DFT results

Task: estimate the r2SCAN ΔSCF result for an In atom (neighbours O at 2.05, 2.08, 2.11, 2.12 and 2.24 Å; nearest metal Ga at 3.15 Å) in amorphous In-Ga-O with In:Ga = 3:1 (defect-free quenched configuration #7) (remark: not checked against measurements; a learned potential made the glass).
Answer: indium 3d core-level binding energy minus its mean value in the film without defects -0.18 eV

Q: What does r2SCAN+rVV10 give for TiBr4 adsorbed on Si(111), with one H on each top Si atom (coverage 0.87 per nm², intact) (remark: not checked against measurements)?
A: The Ead (negative values indicate attraction to the surface) is -0.35 eV.

Task: estimate the PBEsol result for the band of the symmetric P-H stretch of PH2 bonded to Ge (one mode per cell) at the reacting site after the step PH3(g) → PH2* + H* (at the two atoms of one dimer (bare Ge and bare Ge)) on clean Ge(001)-2×1 (2.6 nm² cell) (remark: not checked against measurements; the product may have lower forms; rough, from few k-points).
Answer: IR intensity per cell summed over both in-plane directions 7.5 km/mol

Q: What does r2SCAN+rVV10 on rescaled r2SCAN geometries give for iodine trapped by the titanium vacancy in TiC in #225 (remark: not checked against measurements; the small cell strains the interstitial, raising its energy; the lone vacancy reconstructs, with host C displaced off the lattice sites)?
A: The log₁₀(N_vac/N_host) for a trapped I fraction of 0.5 at T = 100 °C is -83.3, the log₁₀(N_vac/N_host) for a trapped I fraction of 0.5 at T = 400 °C is -45.6 and the log₁₀(N_vac/N_host) for a trapped I fraction of 0.5 at T = 800 °C is -28.1.

Q: What does r2SCAN+rVV10 give for the band of the O-H stretch of weakly hydrogen-bonded OH bonded to Si (the highest in wavenumber of 3 such; 2 modes per cell) at the reacting site after the step Zr-O-H* + HfCl4 → Zr-O-HfCl3* + HCl (earlier: ZrCl4 binds at O-H and loses Cl as HCl, then H2O replaces the grafted group's Cl with OH, releasing HCl (three times)) on α-cristobalite SiO₂(101) with a single-silanol density of 4.9 nm⁻² (1.6 nm² surface cell) (remark: the product may have lower forms)?
A: The average interatomic distance in the bonds that stretch is 0.965 Å, the Cartesian force constant of the bonded pair projected onto the bond axis is 48.7 eV/Å² and the H···O hydrogen bond distance is 2.58 Å.

Task: estimate the result of a collision-limit estimate on ωB97M-V//PBE0-D3(BJ) for the gas-phase reaction MgCp(OMe) → MgCp + OMe (remark: not checked against measurements).
Answer: upper bound on log10(k∞/s⁻¹) at 200 °C -26.0, upper bound on log10(k∞/s⁻¹) at 300 °C -18.3 and upper bound on log10(k∞/s⁻¹) at 400 °C -12.9

Q: What does HISS give for a pair made of an interstitial hydrogen atom and a missing silicon atom in beta-Si₃N₄ in #176 (total magnetic moment 0 μB for q = +1 and 1 μB for q = 0, metastable configuration at q = 0) (remark: the same atoms are lower as another defect; this method missed its lab check)?
A: The charge-state transition level (1+/0) referenced to the VBM is 2.04 eV and the charge-state transition level (1+/0) under the CBM is 4.58 eV.

Task: estimate the HSE06 result for vanadium (V, which isn't a vacancy) on La's site in hexagonal La2O3 in P-3m1 (net spin 1 μB at charge +1 and 2 μB at charge 0) (remark: the host also self-traps holes; such values missed their lab check).
Answer: spectral width of the emission at T = 0 K (h⁺ capture, initial q = 0) 0.56 eV

Task: estimate the r2SCAN+rVV10 result for the band of the Ru-C stretch of CH bonded to two C and Ru (mixed with the skeletal bend at CH bonded to two C and Ru; one mode per cell) at the reacting site after the step RuCp2 → Ru(C5H5)* + C5H5* on Ir(111) with fcc-site O at one-quarter-monolayer coverage in a (2×2) arrangement (1.0 nm² surface cell) (remark: such values missed their lab check in r2SCAN+rVV10; the product may have lower forms).
Answer: harmonic frequency ω 391 cm⁻¹ and ω_harm (D in place of H) 370 cm⁻¹

Q: What does ωB97M-V/SMD//B3LYP-D4 give for the aqueous cleavage of the Si-O bond of Si(OH)F2-OSiH3 (a cluster model of SiO2) by HF with H3PO4 (3 further explicit waters, etchant at 1 mol/L, its parts already together, associative path) (remark: this method missed its lab check)?
A: The electronic energy of the adduct intermediate IM2 with respect to the separated reactants is -35.7 kJ mol⁻¹.

Task: estimate the PBEsol on r2SCAN+rVV10 geometries result for an unsupported 4-cation-layer (010) slab cleaved from ferroelectric o-HfO₂ (Pca21) (polar c axis, 2 O replaced with F (2 F per O) on each face of a 26 Å² surface cell) (remark: not checked against measurements; it may have no barrier to the lower form; only metastable).
Answer: energy with respect to the bulk monoclinic (P21/c) phase and isolated HF and H₂O molecules at 0 K -301.6 meV per cation

Task: estimate the PBEsol result for 1L NbOFCl (NbOI₂ prototype) with alternating Cl and F bridges and Cl-bridged metal dimers (relaxed from a polar start) (remark: not checked against measurements; another form is lower than the polar one).
Answer: lattice constant along the metal–oxygen chains 3.858 Å, lattice parameter along the halogen-bridged axis 6.225 Å, distance between the top and bottom atomic planes 3.85 Å, metal dimerization d_long − d_short across the halogen bridges 0.393 Å, 2D in-plane polarization Pin 140 pC/m and Z_eff per metal atom over its polar displacement 10.2 e